{"compound": "P-3m1 MgCl2(0001) on P-4m2 InGaP2(100) [zincblende (110)]", "method": "r2SCAN+rVV10 with HSE06 band edges", "hole barrier from MgCl₂ into InGaP₂ [eV]": -3.66, "electron barrier from InGaP₂ into MgCl₂ [eV]": 1.56}
{"compound": "Na₃PaF₈(110)/CuGaSe₂(110) interface", "method": "r2SCAN+rVV10 with HSE06 band edges", "hole barrier from Na₃PaF₈ into CuGaSe₂ [eV]": -5.23, "electron barrier from CuGaSe₂ into Na₃PaF₈ [eV]": -0.289}
{"compound": "F-43m ZnS(100) on Cmc21 Ge2ON2(110)", "method": "r2SCAN+rVV10 with HSE06 band edges", "hole barrier from ZnS into Ge₂ON₂ [eV]": 1.13, "electron barrier from Ge₂ON₂ into ZnS [eV]": 0.0723}
{"compound": "Ag₂O₃(010)/GdTaO₄(001) interface", "method": "r2SCAN+rVV10 with HSE06 band edges", "remark": "4f levels left out", "hole barrier from Ag₂O₃ into GdTaO₄ [eV]": 0.419, "electron barrier from GdTaO₄ into Ag₂O₃ [eV]": -3.48}
{"compound": "CaZrO₃(010)/Cu₂CdSnS₄(001) interface", "method": "r2SCAN+rVV10 with HSE06 band edges", "hole barrier from CaZrO₃ into Cu₂CdSnS₄ [eV]": -1.61, "electron barrier from Cu₂CdSnS₄ into CaZrO₃ [eV]": 2.96}
{"compound": "LiCl(100)/SrSe(100) interface", "method": "r2SCAN+rVV10 with HSE06 band edges", "hole barrier from LiCl into SrSe [eV]": -3.13, "electron barrier from SrSe into LiCl [eV]": 1.82}
{"compound": "ZrSiO₄(100)/BaZnO₂(101̄0) interface", "method": "r2SCAN+rVV10 with HSE06 band edges", "hole barrier from ZrSiO₄ into BaZnO₂ [eV]": -1.38, "electron barrier from BaZnO₂ into ZrSiO₄ [eV]": 1.13}
{"compound": "t-ZrO₂(101)/hexagonal MoTe₂(0001) interface", "method": "r2SCAN+rVV10 with HSE06 band edges", "hole barrier from ZrO₂ into MoTe₂ [eV]": -2.77, "electron barrier from MoTe₂ into ZrO₂ [eV]": 1.71}
{"compound": "F-43m AlAs(110) on Fm-3m PbS(100)", "method": "r2SCAN+rVV10 with HSE06 band edges", "hole barrier from AlAs into PbS [eV]": -0.182, "electron barrier from PbS into AlAs [eV]": 1.35}
{"compound": "Fm-3m LiBr(110) on I-42d CuGaS2(110)", "method": "r2SCAN+rVV10 with HSE06 band edges", "hole barrier from LiBr into CuGaS₂ [eV]": -2.14, "electron barrier from CuGaS₂ into LiBr [eV]": 1.81}
{"compound": "BiAlO₃(112̄0)/Si(110) interface", "method": "r2SCAN+rVV10 with HSE06 band edges", "hole barrier from BiAlO₃ into Si [eV]": -2.79, "electron barrier from Si into BiAlO₃ [eV]": -0.225}
{"compound": "AgInSe₂(110)/cubic CdS(110) interface", "method": "r2SCAN+rVV10 with HSE06 band edges", "hole barrier from AgInSe₂ into CdS [eV]": 0.959, "electron barrier from CdS into AgInSe₂ [eV]": -0.268}
{"compound": "Pm-3m SrTiO3(100) on P-43m Cu3VSe4(100)", "method": "r2SCAN+rVV10 with HSE06 band edges", "hole barrier from SrTiO₃ into Cu₃VSe₄ [eV]": -0.529, "electron barrier from Cu₃VSe₄ into SrTiO₃ [eV]": 1.11}
{"compound": "AlN(101̄0)/RuP₂(001) interface", "method": "r2SCAN+rVV10 with HSE06 band edges", "hole barrier from AlN into RuP₂ [eV]": -2.34, "electron barrier from RuP₂ into AlN [eV]": 2.26}
{"compound": "SrO(100)/TlAlF₄(001) interface", "method": "r2SCAN+rVV10 with HSE06 band edges", "hole barrier from SrO into TlAlF₄ [eV]": 1.49, "electron barrier from TlAlF₄ into SrO [eV]": 0.995}
{"compound": "PbF₂(111)/WSe₂(0001) interface", "method": "r2SCAN+rVV10 with HSE06 band edges", "hole barrier from PbF₂ into WSe₂ [eV]": -1.97, "electron barrier from WSe₂ into PbF₂ [eV]": 2.04}